DFT results

compound	case	functional	remark	result
AlBr–H bond-breaking step AlHBr* → AlBr* + H* on Al-terminated D023-ZrAl$_3$(110)	-	harmonic transition-state theory on optB88-vdW//rev-vdW-DF2	the same calculation in rev-vdW-DF2 missed its lab check on barriers	log10(k$_f$/s⁻¹) at 200 °C 10.7; log10(k$_f$/s⁻¹) at 300 °C 11.2; log10(k$_f$/s⁻¹) at 400 °C 11.6; log10 of the backward rate constant in site⁻¹ s⁻¹ at 300 °C and unit coverages 12.0
reaction Mo((CH3)3CN)2Cl2* → Mo((CH3)3CN)2Cl* + Cl* on Mo(110) precovered with 3.4 C2H5 per nm²	1.75 nm² surface supercell	harmonic transition-state theory on rev-vdW-DF2	this method missed its lab check on clean surfaces' barriers; it may split as it lands; the saddle has no imaginary mode on a rigid slab; may be too fast, as any rise to the separated fragments isn't counted	log10(k$_f$/s⁻¹) at 200 °C 11.2; log10(k$_f$/s⁻¹) at 300 °C 11.4; log10(k$_f$/s⁻¹) at 400 °C 11.6
reaction Hf(N(CH3)2)3Cp(NH)* + H* → Hf(N(CH3)2)2Cp(NH)* + HN(CH3)2* on Hf/N-terminated HfN(100)	-	harmonic transition-state theory on optB88-vdW//rev-vdW-DF2	the same calculation in rev-vdW-DF2 missed its lab check on barriers; a much lower path may exist; only an estimate, as no saddle converged	log10 of the forward rate coefficient in s⁻¹ per surface site at 200 °C, for unit coverages of the reactants -8.6; log10 of the forward rate coefficient in s⁻¹ per surface site at 300 °C, for unit coverages of the reactants -4.9; log10 of the forward rate coefficient in s⁻¹ per surface site at 400 °C, for unit coverages of the reactants -2.3; log10 of the backward rate constant in site⁻¹ s⁻¹ at 300 °C and unit coverages -1.7
C$_2$H$_5$(ads) → C$_2$H$_4$(ads) + H(ads) on Al/Cu-terminated θ-CuAl$_2$(101)	-	harmonic transition-state theory on rev-vdW-DF2	this method missed its lab check on barriers	log10(k$_f$/s⁻¹) at 200 °C -0.5; log10(k$_f$/s⁻¹) at 300 °C 1.8; log10(k$_f$/s⁻¹) at 400 °C 3.4; log10 of the backward rate constant in site⁻¹ s⁻¹ at 300 °C and unit coverages 7.1
the reaction Rh(CH2CHCH2)(CO)2* → Rh(CH2CHCH2)(CO)* + CO* on Rh(211) precovered with 1.9 CH2CHCH2 per nm²	1.07 nm² cell	harmonic transition-state theory on r2SCAN+rVV10//rev-vdW-DF2	the same calculation in rev-vdW-DF2 missed its lab check on clean surfaces' barriers; the layer rearranges into a higher form than its reference, and a lower one may exist; the slab's lower magnetic state isn't used; may be too fast, as any rise to the separated fragments isn't counted	log10(k$_f$/s⁻¹) at 200 °C 10.9; log10(k$_f$/s⁻¹) at 300 °C 11.4; log10(k$_f$/s⁻¹) at 400 °C 11.7; log₁₀ of the reaction probability per gas-surface collision at 300 °C, without blocking by the layer 0.0
surface reaction CH$_3$NH* → CH$_2$NH* + H* over η2-CuAl(001) (Al/Cu termination, b < c < a setting)	-	harmonic transition-state theory on rev-vdW-DF2	this method missed its lab check on barriers; the saddle is mainly another motion than the bond's breaking	log10(k$_f$/s⁻¹) at 200 °C 1.3; log10(k$_f$/s⁻¹) at 300 °C 3.4; log10(k$_f$/s⁻¹) at 400 °C 4.8; log10 of the backward rate constant in site⁻¹ s⁻¹ at 300 °C and unit coverages 5.5
the reaction Ru(cymene)(chd)* → Ru(cyclo[CH2CHCHCHCHCH])(cymene)* + H* on Ru(10-15) precovered with 5.9 CO per nm²	1.69 nm² cell, chd: 1,3-cyclohexadiene, cymene: p-cymene	harmonic transition-state theory on rev-vdW-DF2	this method missed its lab check on clean surfaces' barriers; an adsorbate's ring lies on the surface, and has nearly left its metal; the barrier may be too high, as the path starts above the reactants' lowest state; may be too fast, as any rise to the separated fragments isn't counted	log10(k$_f$/s⁻¹) at 200 °C 10.0; log10(k$_f$/s⁻¹) at 300 °C 10.5; log10(k$_f$/s⁻¹) at 400 °C 10.9
SiCl$_2$F$_2$* dissociation to SiClF$_2$* + Cl* on the CoSi$_2$(110) surface exposing both Co and Si	-	harmonic transition-state theory on RPBE//rev-vdW-DF2	the reactant is unbound in this method, so this means little	log10(k$_f$/s⁻¹) at 200 °C 2.4; log10(k$_f$/s⁻¹) at 300 °C 4.1; log10(k$_f$/s⁻¹) at 400 °C 5.2
the reaction CFO* → CO* + F* on Pt(111)	-	harmonic transition-state theory on rev-vdW-DF2	this method missed its lab check on barriers	log10(k$_f$/s⁻¹) at 200 °C 9.8; log10(k$_f$/s⁻¹) at 300 °C 10.3; log10(k$_f$/s⁻¹) at 400 °C 10.6; log10 of the backward rate constant in site⁻¹ s⁻¹ at 300 °C and unit coverages 8.5
the reaction Al(CH3CH(CH2)CH3)2(Cp)* → Al(CH3CH(CH2)CH3)(Cp)* + CH3CH(CH2)CH3* on Al/Ru-terminated RuAl(110)	-	harmonic transition-state theory on RPBE//rev-vdW-DF2	an adsorbate's ring lies on the surface, and has nearly left its metal; the barrier may be too low, as DFT didn't follow the whole path	log10(k$_f$/s⁻¹) at 200 °C 7.1; log10(k$_f$/s⁻¹) at 300 °C 8.2; log10(k$_f$/s⁻¹) at 400 °C 9.0; log10 of the backward rate constant in site⁻¹ s⁻¹ at 300 °C and unit coverages 4.3
the reaction SiH2Cl2* → SiH2Cl* + Cl* on Co/Si-terminated CoSi(100) precovered with 2.6 acac per nm²	1.56 nm² cell, acac: acetylacetonate	harmonic transition-state theory on RPBE//rev-vdW-DF2	it may split as it lands; the barrier may be too low, as DFT didn't follow the whole path; the reactant is unbound in this method, so this means little	log10(k$_f$/s⁻¹) at 200 °C -4.2; log10(k$_f$/s⁻¹) at 300 °C -1.5; log10(k$_f$/s⁻¹) at 400 °C 0.4
reaction Ir(EtCp)(chd)* + O* → Ir(cyclo[CH2CHCHCHCHCH])(EtCp)* + OH* on Ir(111) precovered with 5.0 O per nm²	1.61 nm² cell, chd: 1,3-cyclohexadiene	harmonic transition-state theory on optB88-vdW//rev-vdW-DF2	the same calculation in rev-vdW-DF2 missed its lab check on clean surfaces' barriers; an adsorbed state may be short-lived; may be too fast, as any rise to the separated fragments isn't counted	log10 of the forward rate coefficient in s⁻¹ per surface site at 200 °C, for unit coverages of the reactants 2.6; log10 of the forward rate coefficient in s⁻¹ per surface site at 300 °C, for unit coverages of the reactants 4.5; log10 of the forward rate coefficient in s⁻¹ per surface site at 400 °C, for unit coverages of the reactants 5.8
elementary step *CH$_3$CCH$_3$ → *CH$_3$CCH$_2$ + *H on tetragonal-phase MoSi$_2$(110) with mixed Mo/Si termination	-	harmonic transition-state theory on rev-vdW-DF2	this method missed its lab check on barriers	log10(k$_f$/s⁻¹) at 200 °C 6.9; log10(k$_f$/s⁻¹) at 300 °C 7.9; log10(k$_f$/s⁻¹) at 400 °C 8.7; log10 of the backward rate constant in site⁻¹ s⁻¹ at 300 °C and unit coverages 6.8
the reaction SiI3OCH(CH3)2* → CH3CH(CH3)O* + SiI3* on Si/Ti-terminated C54-TiSi2(131) (axes a < b < c)	-	harmonic transition-state theory on RPBE//rev-vdW-DF2	an adsorbate has partly split; it probably has a faster way to split	log10(k$_f$/s⁻¹) at 200 °C 9.0; log10(k$_f$/s⁻¹) at 300 °C 9.8; log10(k$_f$/s⁻¹) at 400 °C 10.3
H$_2$* → 2 H* on Al/Ni-terminated NiAl(110) with 7.5 I atoms per nm² preadsorbed	0.94 nm² surface supercell	harmonic transition-state theory on r2SCAN+rVV10//rev-vdW-DF2	the same calculation in rev-vdW-DF2 missed its lab check on clean surfaces' barriers; getting through the layer probably has a higher barrier	log10(k$_f$/s⁻¹) at 200 °C 5.6; log10(k$_f$/s⁻¹) at 300 °C 6.4; log10(k$_f$/s⁻¹) at 400 °C 6.9; log10 of the backward rate constant in site⁻¹ s⁻¹ at 300 °C and unit coverages 8.5; log₁₀ of the reaction probability per gas-surface collision at 300 °C, without blocking by the layer -5.5
SiICH$_3$* → CH$_3$* + SiI* on Si/Ti-terminated Ti$_5$Si$_3$(0001)	-	harmonic transition-state theory on RPBE//rev-vdW-DF2	the program warned about an electronic state; the saddle has no imaginary mode on a rigid slab	log10(k$_f$/s⁻¹) at 200 °C 0.9; log10(k$_f$/s⁻¹) at 300 °C 3.2; log10(k$_f$/s⁻¹) at 400 °C 4.7; log10 of the backward rate constant in site⁻¹ s⁻¹ at 300 °C and unit coverages 2.4
elementary step Co(CO)$_2$(NO)* + * → Co(CO)(NO)* + CO* on Co(0001)	-	harmonic transition-state theory on optB88-vdW//rev-vdW-DF2	the same calculation in rev-vdW-DF2 missed its lab check on barriers; a ligand is bound by another atom than usual	log10(k$_f$/s⁻¹) at 200 °C 8.8; log10(k$_f$/s⁻¹) at 300 °C 9.5; log10(k$_f$/s⁻¹) at 400 °C 10.0
the reaction NiCp(NO)* → Ni(cyclo[CCHCHCHCH])(NO)* + H* on Ni/Si-terminated NiSi(111) precovered with 4.3 I per nm²	1.16 nm² cell	harmonic transition-state theory on RPBE//rev-vdW-DF2	the layer rearranges into a higher form than its reference, and a lower one may exist; the barrier may be too high, as the path starts above the reactants' lowest state; may be too fast, as any rise to the separated fragments isn't counted	log10(k$_f$/s⁻¹) at 200 °C -9.7; log10(k$_f$/s⁻¹) at 300 °C -5.8; log10(k$_f$/s⁻¹) at 400 °C -3.0
the reaction Si3H8* → SiH3SiH2SiH2* + H* on Si-terminated NbSi2(10-12) precovered with 16.3 F per nm²	1.53 nm² cell	harmonic transition-state theory on rev-vdW-DF2	this method missed its lab check on clean surfaces' barriers; the surface itself rearranges; the layer rearranges into a lower form than its reference; it may split as it lands; the layer has a lower arrangement that the search missed; the barrier may be far too high, as the path may not begin at the reactant's lowest pose; counts from the reactant's rearranged layer; the top may be too high, as its layer is in a higher form than the reactant's; may include a further rebuilding of the surface	log10(k$_f$/s⁻¹) at 200 °C -9.8; log10(k$_f$/s⁻¹) at 300 °C -5.8; log10(k$_f$/s⁻¹) at 400 °C -3.0
reaction Ni(CH2CHCH2)(Cp)* → Ni(cyclo[CCHCHCHCH])(CH2CHCH2)* + H* on Si-terminated NiSi2(111) precovered with 15.6 Ni per nm²	1.15 nm² surface supercell	harmonic transition-state theory on r2SCAN+rVV10//rev-vdW-DF2	the same calculation in rev-vdW-DF2 missed its lab check on clean surfaces' barriers; may be too fast, as any rise to the separated fragments isn't counted	log10(k$_f$/s⁻¹) at 200 °C 3.5; log10(k$_f$/s⁻¹) at 300 °C 5.2; log10(k$_f$/s⁻¹) at 400 °C 6.5; log₁₀ of the surface reaction probability per collision from the gas phase at 300 °C 0.0
the reaction MoCl4* + H* → MoCl3* + HCl* on Si-terminated Mo5Si3(110)	-	harmonic transition-state theory on r2SCAN+rVV10//rev-vdW-DF2	the same calculation in rev-vdW-DF2 missed its lab check on barriers; a bond is so stretched that an adsorbate may be little more than its pieces; the barrier may be far too high, as the path may not begin at the reactant's lowest pose; the path may not begin at the reactant's pose; only an estimate, as no saddle converged; further bonds break past the saddle	log10 of the forward rate coefficient in s⁻¹ per surface site at 200 °C, for unit coverages of the reactants -10.4; log10 of the forward rate coefficient in s⁻¹ per surface site at 300 °C, for unit coverages of the reactants -6.2; log10 of the forward rate coefficient in s⁻¹ per surface site at 400 °C, for unit coverages of the reactants -3.2
decomposition of adsorbed MoN(PF$_3$) to adsorbed MoN and PF$_3$ over the Mo/N-terminated (001) surface of β-Mo$_2$N	-	harmonic transition-state theory on RPBE//rev-vdW-DF2	a ligand is bound by another atom than usual; no saddle was found on the path	log10(k$_f$/s⁻¹) at 200 °C 12.7; log10(k$_f$/s⁻¹) at 300 °C 12.9; log10(k$_f$/s⁻¹) at 400 °C 13.1
Al(CH$_3$)$_2$Cl* ⟶ Al(CH$_3$)Cl* + CH$_3$* on Al/Sc-terminated Al$_3$Sc(111) with a Cp areal density of 3.0 per nm²	2.03 nm² surface supercell	harmonic transition-state theory on RPBE//rev-vdW-DF2	the surface itself rearranges; may include a further rebuilding of the surface; may be too fast, as any rise to the separated fragments isn't counted; the reactant is unbound in this method, so this means little	log10(k$_f$/s⁻¹) at 200 °C 0.2; log10(k$_f$/s⁻¹) at 300 °C 2.2; log10(k$_f$/s⁻¹) at 400 °C 3.7
SiH$_2$Cl$_2$(ads) → SiHCl$_2$(ads) + H(ads) on RhSi(011) (MnP structure, b < a < c), Si termination, Si precoverage 12.6 nm⁻²	1.58 nm² surface supercell	harmonic transition-state theory on rev-vdW-DF2	this method missed its lab check on clean surfaces' barriers; the search may have missed a lower arrangement of the layer	log10(k$_f$/s⁻¹) at 200 °C 7.4; log10(k$_f$/s⁻¹) at 300 °C 8.1; log10(k$_f$/s⁻¹) at 400 °C 8.5; log10 of the backward rate constant in site⁻¹ s⁻¹ at 300 °C and unit coverages 2.1; log₁₀ of the surface reaction probability per collision from the gas phase at 300 °C -4.3